Compound & Space group & System & Method & Volume [Å³/atom] \\
\hline
orthorhombic MoPt3 & #59 & +1.6% biaxial strain in the (100) plane & DFT (LDA) & 15.0 \\
GeSc2Te4 & R-3m & +1% biaxial strain in the (0001) plane & rVV10 & 30.5 \\